reaction Mo(CH2CHCH2)Cp(CO)2* → Mo(CH2CHCH2)Cp(CO)* + CO* on Mo(321) by harmonic transition-state theory on rev-vdW-DF2 (remark: this method missed its lab check on barriers; the barrier may be far too high, as the path may not begin at the reactant's lowest pose) -> log10 k_fwd (s⁻¹) at 200 °C -4.0, log10 k_fwd (s⁻¹) at 300 °C -0.8, log10 k_fwd (s⁻¹) at 400 °C 1.4, log10 k_b (s⁻¹ per site, unit coverages) at 300 °C -8.5, common logarithm of the reaction probability per molecule striking the surface from the gas at 300 °C 0.0
CH3CH(CH3)NCHCH3* → CH3CH(CH3)NCCH3* + H* on Ni/Si-terminated NiSi(111) by harmonic transition-state theory on r²SCAN+rVV10//rev-vdW-DF2 (remark: the same calculation in rev-vdW-DF2 missed its lab check on barriers) -> log10 k_fwd (s⁻¹) at 200 °C 8.8, log10 k_fwd (s⁻¹) at 300 °C 9.6, log10 k_fwd (s⁻¹) at 400 °C 10.2, log10 k_b (s⁻¹ per site, unit coverages) at 300 °C 6.9, common logarithm of the reaction probability per molecule striking the surface from the gas at 300 °C 0.0
elementary step COOH* → CO2* + H* on O-covered Ru(0001) with 11.8 preadsorbed O atoms per nm², lateral cell area: 1.02 nm² by harmonic transition-state theory on r²SCAN+rVV10//rev-vdW-DF2 (remark: the same calculation in rev-vdW-DF2 missed its lab check on clean surfaces' barriers) -> log10 k_fwd (s⁻¹) at 200 °C -1.8, log10 k_fwd (s⁻¹) at 300 °C 0.8, log10 k_fwd (s⁻¹) at 400 °C 2.6, log10 k_b (s⁻¹ per site, unit coverages) at 300 °C -3.1
surface reaction Zn(C2H5)2_ads → Zn(C2H5)_ads + C2H5_ads on Ir(111) with a Zn precoverage of 15.5 × 10¹⁴ atoms/cm², lateral cell area: 1.03 nm² by harmonic transition-state theory on RPBE//rev-vdW-DF2 (remark: may be too fast, as any rise to the separated fragments isn't counted; the reactant is unbound in this method, so this means little) -> log10 k_fwd (s⁻¹) at 200 °C 8.4, log10 k_fwd (s⁻¹) at 300 °C 9.0, log10 k_fwd (s⁻¹) at 400 °C 9.5